First-principles data

interstitial O in amorphous InGaZnO$_4$ (cooling rate of 3 × 10¹² K/s), at a site where it rests at charge 0 as a peroxide ion, with O bonded to Ga at 1.89 Å, Zn at 2.01 Å, Ga at 2.27 Å, and O bonded to Ga at 1.96 Å, Zn at 2.26 Å
functional: r²SCAN
remark: a learned potential made the glass; not checked against measurements, and a related check on crystals missed; the RPA puts such levels lower in energy; one site in one model
(-2/0) transition level below the conduction band: 0.78 eV